DFT results

PBE predicts that In substituting for Sn in chalcopyrite ZnSnP2 in I-42d (1 in 8) (remark: doubtful: it includes the strain energy of another functional's geometry) has a ΔE_sub of 0.35 eV.

PBEsol gives chlorine replacing selenium in a sheet of GeSb₂SeTe₃ (1 out of 4) a ΔE_sub of -0.39 eV.

PET-MAD-S 1.6 (machine-learned potential) gives P substituting for B (site 2 of 3) in hP12-WB2 in P63/mmc (1 in 32) a ΔE_sub of 4.28 eV.

LDA gives aluminum replacing zinc in trigonal ZnSiN₂ in P3m1 (1 out of 9) (remark: doubtful) a ΔE_sub of -1.87 eV.

PET-OMat-S (machine-learned potential) gives germanium replacing phosphorus in cubic BP (1 out of 27) a ΔE_sub of 2.03 eV.

r2SCAN+rVV10 gives titanium replacing iron in rhombohedral BiFeO₃ (1 out of 6) (remark: doubtful: it includes the strain energy of another functional's geometry) a ΔE_sub of -4.12 eV.

r2SCAN gives germanium replacing gallium (site 2 of 3) in monoclinic InGaN₂ in Cm (1 out of 9) a ΔE_sub of 1.49 eV.

PET-OMat-S (machine-learned potential) gives germanium replacing silicon in tetragonal NaAlSi in P4/nmm (1 out of 8) a ΔE_sub of -0.31 eV.

MACE-MPA-0 (machine-learned potential) gives gallium replacing silicon (4-fold site) in orthorhombic Si₂CGe in Pmn2₁ (1 out of 16) a ΔE_sub of -0.25 eV.

PBE gives indium replacing calcium in rhombohedral CaCdF₄ in R3̄m (1 out of 4) a ΔE_sub of 5.83 eV.

r2SCAN+D3(BJ) predicts that silicon replacing nitrogen (next to 4 In, 1 Sc and 1 Y) in tetragonal YScInN₃ in I4mm (1 out of 15) has a ΔE_sub of 4.57 eV.

PBEsol predicts that silicon replacing arsenic (site 3 of 4) in rhombohedral Ga₅AlAs₆ in R3 (1 out of 12) (remark: doubtful: it includes the strain energy of another functional's geometry) has a ΔE_sub of 1.49 eV.

PW91 gives Ni substituting for Ir in IrAl3 in Pm-3m (1 in 8) (remark: doubtful: it includes the strain energy of another functional's geometry) a ΔE_sub of 1.07 eV.

SevenNet-0 (machine-learned potential) predicts that carbon replacing arsenic (site 8 of 8) in monoclinic Sc₃B₅As₈ in Pm (1 out of 16) has a ΔE_sub of 0.99 eV.

PBE+D3(BJ) gives antimony replacing silicon (site 2 of 2) in 4H-SiC (1 out of 16) (remark: doubtful: it includes the strain energy of another functional's geometry) a ΔE_sub of 5.49 eV.

optB86b-vdW gives silicon replacing aluminum in cubic WOs₂Al in Fm3̄m (1 out of 8) (remark: doubtful: it includes the strain energy of another functional's geometry) a ΔE_sub of 0.89 eV.

PET-OMat-S (machine-learned potential) predicts that phosphorus replacing sulfur (next to 3 Mo) in hexagonal TiMoS₄ in P6̄m2 (1 out of 16) (remark: doubtful: it includes the strain energy of another functional's geometry) has a ΔE_sub of 1.45 eV.

PBE predicts that bismuth replacing tin (site 2 of 2) in monoclinic Pb₂Sn₄Se₃Te₃ in P2/m (1 out of 8) (remark: doubtful: the cells may differ in a second way, such as a distortion that only some of them made, so their differences needn't come from the stated change) has a ΔE_sub of 0.59 eV.

PBEsol predicts that sulfur replacing nitrogen (site 1 of 8) in monoclinic Si₅GeN₈ in Pm (1 out of 16) (remark: doubtful: it includes the strain energy of another functional's geometry) has a ΔE_sub of 3.62 eV.

PET-OMAD-S (machine-learned potential) predicts that tungsten replacing lutetium (13-fold site) in hexagonal Lu₈Te in P6̄2m (1 out of 24) has a ΔE_sub of 2.17 eV.

PET-OMat-S (machine-learned potential) gives B substituting for N (next to 6 W) in W3MoN4 in Cm (1 in 12) a ΔE_sub of -0.91 eV.

PET-OMAD-S (machine-learned potential) gives magnesium replacing silicon (site 1 of 5) in monoclinic Si₅C in C2/m (1 out of 20) a ΔE_sub of 1.17 eV.

PBE gives sulfur replacing phosphorus (site 2 of 2) in trigonal Ti₂P in P31m (1 out of 9) (remark: doubtful: it includes the strain energy of another functional's geometry) a ΔE_sub of 0.38 eV.

PBEsol gives gallium replacing aluminum (11-fold site) in trigonal Pt₂Al₃ in P3̄m1 (-0.8% (0001) epitaxial strain, dopant fraction 1/27) a ΔE_sub of 0.61 eV.

PBEsol predicts that cadmium replacing antimony (next to 1 Se and 5 Te) in a sheet of Bi₂Sb₂SeTe₅ (1 out of 4) has a ΔE_sub of 0.29 eV.

PET-OMat-S+D3(BJ) (machine-learned potential) gives Cl substituting for S (site 3 of 3) in Hf2ZrS3Se3 in P3m1 (1 in 12) a ΔE_sub of -0.24 eV.

r2SCAN gives zirconium replacing titanium in orthorhombic TiSnO₄ in Cmmm (1 out of 4) (remark: doubtful: it includes the strain energy of another functional's geometry) a ΔE_sub of -1.16 eV.

PBE gives tin replacing indium (site 1 of 4) in triclinic In₂GaAlAs₂P₂ in P1 (1 out of 8) (remark: doubtful: it includes the strain energy of another functional's geometry) a ΔE_sub of 0.91 eV.

r2SCAN gives germanium replacing aluminum in chalcopyrite AgAlTe₂ (1 out of 10) a ΔE_sub of 1.97 eV.

PET-OMAD-S (machine-learned potential) gives chlorine replacing sulfur in rocksalt PbS (1 out of 16) a ΔE_sub of -0.38 eV.

LDA predicts that germanium replacing gallium in hexagonal InGaO₃ in P6₃/mmc (1 out of 6) (remark: doubtful: it includes the strain energy of another functional's geometry) has a ΔE_sub of 1.60 eV.

r2SCAN predicts that tantalum replacing titanium in cubic Ba₂TiRuO₆ in Fm3̄m (1 out of 4) has a ΔE_sub of -0.14 eV.